Simulation summary

[WC] TiSiO4 (titanium orthosilicate) (F-43m, cubic), Al(Si) defect, 1 of 4 replaced (remark: doubtful): net spin magnetization integrated over the cell = 0.001 μ_B, maximum atom-resolved spin moment = 0.000 μ_B
[vdW-DF] Cd4S5Zn (I-4, tetragonal), As(S) defect (next to 4 Cd), 1 of 15 replaced: net spin magnetization integrated over the cell = 0.999 μ_B, maximum atom-resolved spin moment = 0.437 μ_B
[MS-PBEl] Mg2MnO6Pb (R3, rhombohedral), Sb(Mg) defect (site 1 of 2), 1 of 8 replaced (remark: doubtful: the moment doesn't fit the electron count, so bands are partly filled on this k-mesh): net spin magnetization integrated over the cell = 11.89 μ_B, maximum atom-resolved spin moment = 2.822 μ_B
[DFT-r2SCAN] AsBaO6V (P312, trigonal), As(i)× defect, 27 atoms/cell: net spin magnetization integrated over the cell = 3 μ_B, maximum atom-resolved spin moment = 0.809 μ_B
[DFT (LDA)] Mo2S3Te (Pmm2, orthorhombic), v(Mo)× defect (site 4 of 4), 24 atoms/cell (remark: doubtful: the moment doesn't fit the electron count, so bands are partly filled on this k-mesh): net spin magnetization integrated over the cell = 0.980 μ_B, maximum atom-resolved spin moment = 0.191 μ_B
[DFT-r2SCAN] AsGa8P7 (P3m1, trigonal), v(P)× defect (site 6 of 7), 48 atoms/cell: net spin magnetization integrated over the cell = 1 μ_B, maximum atom-resolved spin moment = 0.125 μ_B
[r2SCAN+D3(BJ)] Sr2GeO4 (strontium orthogermanate) (P2_1/c, monoclinic), H(O) defect (site 3 of 4), 1 of 16 replaced: net spin magnetization integrated over the cell = 1 μ_B, maximum atom-resolved spin moment = 0.146 μ_B
[DFT-PBEsol] Hg3S7Zn4 (I-4m2, tetragonal), v(Hg)× defect (site 1 of 2), 28 atoms/cell (remark: doubtful): net spin magnetization integrated over the cell = 0.332 μ_B, maximum atom-resolved spin moment = 0.036 μ_B
[DFT-PBEsol] NaCuMnSe2 (Cm), Br substituting for Se (next to 1 Cu and 3 Mn), 1 in 12 (remark: doubtful: it relaxed to a cell whose proportions differ from the given one's by over 8%): net spin magnetization integrated over the cell = 0.024 μ_B, maximum atom-resolved spin moment = 3.875 μ_B
[DFT (LDA)] BrCl3Nb (C2/m, monoclinic), Cu(i)× defect, 30 atoms/cell: net spin magnetization integrated over the cell = 1 μ_B, maximum atom-resolved spin moment = 0.275 μ_B
[r2SCAN+D3(BJ)] VOF2 (vanadyl difluoride) (P2_1/c, monoclinic), Cl(O) defect, 1 of 8 replaced: net spin magnetization integrated over the cell = 9 μ_B, maximum atom-resolved spin moment = 1.451 μ_B
[DFT-r2SCAN] MnV2ZrO6 (R3), Mg substituting for V (site 1 of 2), 1 in 8: net spin magnetization integrated over the cell = 7 μ_B, maximum atom-resolved spin moment = 4.270 μ_B